Computed values

compound  symmetry  case  functional  remark  surface formation energy [J/m^2]
In2Zr6P3Se6  P63/m  (0001) surface plane  r²SCAN  -  0.10
K3Ca12Bi4Se3Br9  Pm-3n  (310) surface plane  r²SCAN  may be polar  0.42
RhPO4 (rhodium(III) phosphate)  Imma  (110) surface plane  r²SCAN  may be polar  1.21
Ca10V6O25  P-6  (11-21) surface plane  r2SCAN+U  -  0.80
Ca9As2Se6  Cmcm  (130) surface  r²SCAN  -  0.51
CaScHf3N5  C2/m  (11-2) surface plane  GGA-PBEsol  -  1.38
Ca2MgMoO6  P21/c  (11-2) surface  r²SCAN  -  1.22
PtZn3  Pmmn  (010) surface plane  r²SCAN  -  1.12